Computed values

crystal	space group	case	method	remark	result	experiment
Tl2CdSnTe4	I-42m	+1.5% uniaxial strain along [110], other dimensions held	MS2	doubtful	electron effective mass 0.20 m0	-
tetragonal Bi₄Ti₃O₁₂	-	relaxed from Fmmm	r²SCAN	-	calculated energy gap 1.82 eV	Bi4Ti3O12 (phase not stated): band gap 3.1 eV
cubic BaSrZrSnO₆	F4̄3m	+3% [001] uniaxial strain	PET-OMat-S (machine-learned potential)	-	E_strained − E_unstrained 8.600 meV atom⁻¹; uniaxial tensile stress (negative in compression) 6.070 GPa	-
Cu4Sn4AsP3	P-43m	-	GGA-PBE	-	ρ_calc 5.812 g/cc; average nearest-neighbor distance 2.709 Å; unit cell dimension a 6.352 Å; mean distance d_avg of the 10 nearest atoms from the Sn site 3.007 Å	-
rock-salt CaS	Fm-3m	+2% uniaxial strain along [001]	B3LYP	-	calculated E_g^dir 4.778 eV	unstrained CaS (NaCl structure, Fm-3m): smallest direct gap 5.34 eV (2 K, at X)
monoclinic HfTi₆N₇	C2/m	-2.4% [001] uniaxial strain	r²SCAN	-	unit cell dimension a 13.27 Å; unit-cell parameter b 3.048 Å; lattice parameter c 7.250 Å; ρ_calc 6.860 g/cc; average nearest-neighbor distance 2.103 Å; minimum first-shell distance around N 2.068 Å	-
Hg3Bi2	Pn-3m	-	HSEsol	-	calculated energy gap 0.00 eV	-
rhombohedral Cd₅Sn	R32	biaxial ε_∥ = +2%, (0001) plane	revPBE	-	electronic DOS in a window of about ±0.2 eV centered on the Fermi energy 0.459 states/eV per atom; average in-plane normal stress (+ tensile, − compressive) 1.040 GPa	-
monoclinic GaVTe₄	P2/m	-	r²SCAN	-	electronic DOS in a window of about ±0.4 eV centered on the Fermi energy 0.439 states/eV per atom; maximum local spin moment 1.678 μ_B	-
tetragonal Cs₂PdCl₄	P4/mmm	-	HSE	-	calculated energy gap 3.19 eV	-
trigonal PbSi₃C₄	P3m1	-	GGA-PBEsol	-	min. optical phonon freq. at Γ (imag. as negative) 89.30 cm-1	-
orthorhombic Mo₂C	Pbcn	biaxial ε_∥ = +3%, (001) plane	GGA-PBE	-	volume per atom 12.9 Å³ per atom	-
orthorhombic AuCuSb	Pmm2	-	GGA-PBEsol	-	distance from gold to the furthest atom in its first coordination sphere 2.944 Å	-
monoclinic Hf₃NiSi₄	Pm	-	GGA-PBEsol	-	electronic DOS in a window of about ±0.2 eV centered on the Fermi energy 0.463 states/eV per atom	-
monoclinic NiCu₅	C2/m	biaxial ε_∥ = +2%, (001) plane	GGA-PBEsol	doubtful	average in-plane normal stress (+ tensile, − compressive) 6.194 GPa	-
monoclinic Na₂CO₃	-	biaxial ε_∥ = +1%, (010) plane	GGA-PBE	-	min. optical phonon freq. at Γ (imag. as negative) -87.25 cm-1; mean high-frequency relative permittivity 2.314; n_∞ (orientational average) 1.521	unstrained Na2CO3 (C2/m): refractive index 1.535 (powder)
Mg2HfGeO6	R3	-	HSE	-	calculated energy gap 5.47 eV	-
tetragonal NbV₄GaSn₂	I4/mcm	-	GGA-PBE	-	formation energy -0.04 eV atom⁻¹	-
cubic LiRhO₂	Fd3̄m	-	revPBE	without LO-TO splitting	highest phonon wavenumber at q = 0 (without LO–TO splitting) 502 cm-1	-
cubic BaTaO₃	Pm3̄m	-	MACE-MPA-0 (machine-learned potential)	-	compression modulus 162 GPa	-
TbMn4Co5Ge4	I4/mcm	-	GGA-PBE	-	unit cell dimension a 8.029 Å; lattice parameter c 11.74 Å	-
triclinic TiGe₂S₂O₄	P1	-	GGA-PBEsol	-	volume per atom 17.6 Å³ per atom	-
Ba2PbSnO6	P4/mmm	-	SevenNet-0 (machine-learned potential)	-	compression modulus 112 GPa	-
Ta2O5	Pmm2	+3% uniaxial strain along [010]	PET-MAD-S 1.6 (machine-learned potential)	doubtful	E_strained − E_unstrained 6.569 meV atom⁻¹; uniaxial tensile stress (negative in compression) 5.315 GPa	-